Formula & Symmetry & System & Functional & Remark & Specific surface energy [J/m^2] \\
\hline
TiGeO4(110) & Cmmm & - & r2SCAN+rVV10 & - & 1.30 \\
PrPt3B(112) & P4mm & - & DFT (r2SCAN) & - & 1.42 \\
Mg3HgS4 & I-42m & (001) surface & r2SCAN+rVV10 & - & 0.79 \\
PdGa3(NO2)4(NO3)16 & C2 & (20-1) surface & r2SCAN+rVV10 & - & 0.19 \\
Sr6P3N(21-31) & R-3 & - & DFT (r2SCAN) & - & 0.61 \\
scandium monotelluride (ScTe) & P6_3/mmc & (10-10) facet & DFT (r2SCAN) & - & 0.56 \\
columbite-type cadmium metavanadate(010) & - & - & r2SCAN+rVV10 & - & 0.71 \\
Mg2Cu3Si(21-30) & P6_3/mmc & - & DFT (r2SCAN) & - & 1.52 \\
Ca3NCl3(001) & P2_1/m & - & DFT (r2SCAN) & - & 0.15 \\
Tb5Zn4Tl(001) & P4/mmm & - & DFT (r2SCAN) & - & 1.18 \\
YRu2SiC(110) & Cmcm & - & r2SCAN+rVV10 & - & 2.42 \\
Ni7MoO16(001) & P-1 & - & DFT (r2SCAN) & - & 0.00 \\
Sc2Mn3Co(112) & Cmcm & - & DFT (r2SCAN) & - & 1.79 \\
MgAg6Zn6 & R-3 & (21-31) surface & DFT (r2SCAN) & - & 0.88 \\
Sb3AsTe6 & R3m & (0001) surface & r2SCAN+rVV10 & - & 0.17 \\
MgTiMo(PO4)3(01-15) & R3c & - & r2SCAN+U & perhaps lowered by a distortion & 0.89 \\